rev-vdW-DF2 run on adsorbate-free monoclinic HfO2(001) surface, ordered monolayer of the phosphonic acid C12H11O3P (R-PO(OH)2 → RPO3H* + H*, R = biphenyl-4-yl, H* on a surface anion), packing density 3.79 molecules/nm², 2 per supercell (remark: includes a rearrangement of the surface) finished: mean count of surface attachment bonds = 3 per molecule, bond length ⟨r(O_mol–Hf_surf)⟩ = 2.29 Å
rev-vdW-DF2 run on bare (111)-oriented copper surface, ordered monolayer of the thiol C12H10S (R-SH → RS* + ½ H2, R = biphenyl-4-yl), packing density 5.21 molecules/nm², 2 per supercell (remark: without the metal adatoms that real thiolates bind) finished: mean count of surface attachment bonds = 3 per molecule, bond length ⟨r(S_mol–Cu_surf)⟩ = 2.31 Å
rev-vdW-DF2 run on (101)-oriented α-cristobalite SiO2 with 4.9 × 10¹⁴ single ≡Si-OH groups per cm², ordered monolayer of the silanetriol C6H8O3Si (O-H* + R-Si(OH)3 → O-Si(OH)2R* + H2O, R = phenyl), packing density 4.9 molecules/nm², 2 per supercell (remark: the silanes aren't cross-linked; includes a rearrangement of the surface) finished: mean count of surface attachment bonds = 1 per molecule, bond length ⟨r(Si_mol–O_surf)⟩ = 1.67 Å